DFT results

r²SCAN+rVV10 gives europium-151 Mössbauer spectra of cubic Fr2EuAgBr6 [Fm-3m, no. 225] a Eu Mössbauer shift δ (w.r.t. EuF3) of -3.5 mm/s.
r²SCAN predicts that europium-151 Mössbauer spectra of rhombohedral Cs3EuF6 [R-3m, no. 166] has a Eu Mössbauer shift δ (w.r.t. EuF3) of 2.3 mm/s.
r²SCAN+rVV10 predicts that europium-151 Mössbauer spectra of tetragonal Rb2EuMgSb2 [P-4m2, no. 115] has a Eu Mössbauer shift δ (w.r.t. EuF3) of -8.8 mm/s, a quadrupolar coupling constant at the Eu nucleus of 3.49 mm/s, a main component Vzz of the EFG tensor at Eu of 2.78 ×10²¹ V/m² and an asymmetry parameter of the electric field gradient at Eu of 0.00.
r²SCAN+rVV10 gives the 151Eu Mössbauer spectrum of EuFe2Cl8 [P2/c] a Eu Mössbauer shift δ (w.r.t. EuF3) of -10.0 mm/s, a quadrupolar coupling constant at the Eu nucleus of 3.77 mm/s, a main component Vzz of the EFG tensor at Eu of 3.00 ×10²¹ V/m² and an asymmetry parameter of the electric field gradient at Eu of 0.07.
r²SCAN+rVV10 predicts that europium-151 Mössbauer spectra of monoclinic EuGe2I6 [C2/m, no. 12] has a Eu Mössbauer shift δ (w.r.t. EuF3) of -12.7 mm/s, a quadrupolar coupling constant at the Eu nucleus of -4.68 mm/s, a main component Vzz of the EFG tensor at Eu of -3.72 ×10²¹ V/m² and an asymmetry parameter of the electric field gradient at Eu of 0.60.
r²SCAN gives the 151Eu Mössbauer spectrum of RbEuP4O12 [P21/c] a Eu Mössbauer shift δ (w.r.t. EuF3) of 1.6 mm/s.
r²SCAN+rVV10 gives the 151Eu Mössbauer spectrum of Cs2LiEuCl6 [Fm-3m] a Eu Mössbauer shift δ (w.r.t. EuF3) of 0.6 mm/s.
r²SCAN+rVV10 gives europium-151 Mössbauer spectra of cubic Eu3CdO [Pm-3m, no. 221] a Eu Mössbauer shift δ (w.r.t. EuF3) of -7.2 mm/s, a quadrupolar coupling constant at the Eu nucleus of -25.40 mm/s, a main component Vzz of the EFG tensor at Eu of -20.2 ×10²¹ V/m² and an asymmetry parameter of the electric field gradient at Eu of 0.00.
r²SCAN gives europium-151 Mössbauer spectra of cubic KEuPd4 [F-43m, no. 216] a Eu Mössbauer shift δ (w.r.t. EuF3) of -7.5 mm/s and a quadrupolar coupling constant at the Eu nucleus of 0.00 mm/s.
r²SCAN predicts that the 151Eu Mössbauer spectrum of CaEuPd4Tl2 [P-6m2] has a Eu Mössbauer shift δ (w.r.t. EuF3) of -6.1 mm/s, a quadrupolar coupling constant at the Eu nucleus of -8.85 mm/s, a main component Vzz of the EFG tensor at Eu of -7.04 ×10²¹ V/m² and an asymmetry parameter of the electric field gradient at Eu of 0.00.
r²SCAN predicts that europium-151 Mössbauer spectra of rhombohedral EuPaP2 [R-3m, no. 166] has a Eu Mössbauer shift δ (w.r.t. EuF3) of -7.9 mm/s, a quadrupolar coupling constant at the Eu nucleus of -3.05 mm/s, a main component Vzz of the EFG tensor at Eu of -2.43 ×10²¹ V/m² and an asymmetry parameter of the electric field gradient at Eu of 0.00.
r²SCAN predicts that europium-151 Mössbauer spectra of triclinic SrCeEuNbO6 [P-1, no. 2] has a Eu Mössbauer shift δ (w.r.t. EuF3) of -11.2 mm/s, a quadrupolar coupling constant at the Eu nucleus of -15.85 mm/s, a main component Vzz of the EFG tensor at Eu of -12.6 ×10²¹ V/m² and an asymmetry parameter of the electric field gradient at Eu of 0.52.
r²SCAN gives europium-151 Mössbauer spectra of rhombohedral Pb4Eu3BiO14 [R-3m, no. 166] a Eu Mössbauer shift δ (w.r.t. EuF3) of 0.3 mm/s.
r²SCAN gives the 151Eu Mössbauer spectrum of EuMn(CO3)2 [R-3] a Eu Mössbauer shift δ (w.r.t. EuF3) of -14.2 mm/s, a quadrupolar coupling constant at the Eu nucleus of -8.43 mm/s, a main component Vzz of the EFG tensor at Eu of -6.71 ×10²¹ V/m² and an asymmetry parameter of the electric field gradient at Eu of 0.00.
r²SCAN predicts that europium-151 Mössbauer spectra of monoclinic EuSc3(BO3)4 [C2/c, no. 15] has a Eu Mössbauer shift δ (w.r.t. EuF3) of 0.3 mm/s.
r²SCAN+rVV10 predicts that the 151Eu Mössbauer spectrum of Cs2CaEuSb2 [P-4m2] has a Eu Mössbauer shift δ (w.r.t. EuF3) of -9.6 mm/s, a quadrupolar coupling constant at the Eu nucleus of 8.91 mm/s, a main component Vzz of the EFG tensor at Eu of 7.09 ×10²¹ V/m² and an asymmetry parameter of the electric field gradient at Eu of 0.00.
r²SCAN+rVV10 predicts that europium-151 Mössbauer spectra of triclinic NaEu(C2O4)(SO3)·3H2O [P-1, no. 2] has a Eu Mössbauer shift δ (w.r.t. EuF3) of 0.2 mm/s.
r²SCAN predicts that the 151Eu Mössbauer spectrum of Li2EuSiS4 [I-42m] has a Eu Mössbauer shift δ (w.r.t. EuF3) of -13.6 mm/s, a quadrupolar coupling constant at the Eu nucleus of -3.49 mm/s, a main component Vzz of the EFG tensor at Eu of -2.78 ×10²¹ V/m² and an asymmetry parameter of the electric field gradient at Eu of 0.00.
r²SCAN gives europium-151 Mössbauer spectra of tetragonal EuIr4In2Ge4 [I-42m, no. 121] a Eu Mössbauer shift δ (w.r.t. EuF3) of -10.6 mm/s, a quadrupolar coupling constant at the Eu nucleus of 6.45 mm/s, a main component Vzz of the EFG tensor at Eu of 5.13 ×10²¹ V/m² and an asymmetry parameter of the electric field gradient at Eu of 0.00.
r²SCAN gives the 151Eu Mössbauer spectrum of Sr3EuRhO6 [R-3c] a Eu Mössbauer shift δ (w.r.t. EuF3) of 0.7 mm/s.
r²SCAN gives the 151Eu Mössbauer spectrum of EuSiTeO6 [P312] a Eu Mössbauer shift δ (w.r.t. EuF3) of -11.6 mm/s, a quadrupolar coupling constant at the Eu nucleus of -18.03 mm/s, a main component Vzz of the EFG tensor at Eu of -14.3 ×10²¹ V/m² and an asymmetry parameter of the electric field gradient at Eu of 0.07.
r²SCAN gives europium-151 Mössbauer spectra of orthorhombic RbEuZrF7 [Cmcm, no. 63] a Eu Mössbauer shift δ (w.r.t. EuF3) of -14.1 mm/s, a quadrupolar coupling constant at the Eu nucleus of 13.58 mm/s, a main component Vzz of the EFG tensor at Eu of 10.8 ×10²¹ V/m² and an asymmetry parameter of the electric field gradient at Eu of 0.77.
r²SCAN predicts that europium-151 Mössbauer spectra of monoclinic KEuSiS4 [P2_1, no. 4] has a Eu Mössbauer shift δ (w.r.t. EuF3) of -3.4 mm/s.
r²SCAN gives europium-151 Mössbauer spectra of tetragonal Sr2Pb2EuCu3O8 [P4/mmm, no. 123] a Eu Mössbauer shift δ (w.r.t. EuF3) of 0.4 mm/s.
r²SCAN+rVV10 predicts that europium-151 Mössbauer spectra of tetragonal RbEuBr3 [I4/mcm, no. 140] has a Eu Mössbauer shift δ (w.r.t. EuF3) of -13.4 mm/s, a quadrupolar coupling constant at the Eu nucleus of 2.04 mm/s, a main component Vzz of the EFG tensor at Eu of 1.62 ×10²¹ V/m² and an asymmetry parameter of the electric field gradient at Eu of 0.00.
r²SCAN+rVV10 predicts that europium-151 Mössbauer spectra of trigonal CaEu2I6 [P-31m, no. 162] has a Eu Mössbauer shift δ (w.r.t. EuF3) of -13.4 mm/s, a quadrupolar coupling constant at the Eu nucleus of -0.27 mm/s, a main component Vzz of the EFG tensor at Eu of -0.21 ×10²¹ V/m² and an asymmetry parameter of the electric field gradient at Eu of 0.00.
r²SCAN gives europium-151 Mössbauer spectra of orthorhombic CaEuAu2In4 [Amm2, no. 38] a Eu Mössbauer shift δ (w.r.t. EuF3) of -9.7 mm/s, a quadrupolar coupling constant at the Eu nucleus of 12.85 mm/s, a main component Vzz of the EFG tensor at Eu of 10.2 ×10²¹ V/m² and an asymmetry parameter of the electric field gradient at Eu of 0.65.
r²SCAN gives europium-151 Mössbauer spectra of orthorhombic Eu2SnO4 [Pbam, no. 55] a Eu Mössbauer shift δ (w.r.t. EuF3) of -9.6 mm/s, a quadrupolar coupling constant at the Eu nucleus of -21.95 mm/s, a main component Vzz of the EFG tensor at Eu of -17.5 ×10²¹ V/m² and an asymmetry parameter of the electric field gradient at Eu of 0.04.
r²SCAN gives europium-151 Mössbauer spectra of orthorhombic EuBiW2O9 [Pnma, no. 62] a Eu Mössbauer shift δ (w.r.t. EuF3) of 1.6 mm/s.
r²SCAN+rVV10 gives the 151Eu Mössbauer spectrum of Na2EuMgSb2 [Pmc21] a Eu Mössbauer shift δ (w.r.t. EuF3) of -10.9 mm/s, a quadrupolar coupling constant at the Eu nucleus of 7.70 mm/s, a main component Vzz of the EFG tensor at Eu of 6.12 ×10²¹ V/m² and an asymmetry parameter of the electric field gradient at Eu of 0.43.
r²SCAN predicts that the 151Eu Mössbauer spectrum of EuRhAl4Si2 [P4/mmm] has a Eu Mössbauer shift δ (w.r.t. EuF3) of -9.8 mm/s, a quadrupolar coupling constant at the Eu nucleus of 6.76 mm/s, a main component Vzz of the EFG tensor at Eu of 5.38 ×10²¹ V/m² and an asymmetry parameter of the electric field gradient at Eu of 0.00.
r²SCAN+rVV10 gives europium-151 Mössbauer spectra of monoclinic Eu(NO3)(OH)2 [P2_1, no. 4] a Eu Mössbauer shift δ (w.r.t. EuF3) of 1.4 mm/s.